Ta4NbC5 [#166] by PET-OMAD-S (machine-learned potential) → bulk modulus 300 GPa
V4Fe4BiAs3 [P-43m] by SevenNet-l3i5 (machine-learned potential) → bulk modulus 150 GPa
InCu3O2 [P2] by MACE-MPA-0 (machine-learned potential) → bulk modulus 55 GPa
MgZnGa4O8 [#216] by MACE-MPA-0 (machine-learned potential) → bulk modulus 164 GPa